Computed values

r2SCAN+rVV10 run on K2TeSe2 (Cmc21, orthorhombic) finished: enthalpy of formation = -0.98 eV per atom
r2SCAN+rVV10 run on MgHgIn2 (P4/mmm, tetragonal) finished: enthalpy of formation = -0.08 eV per atom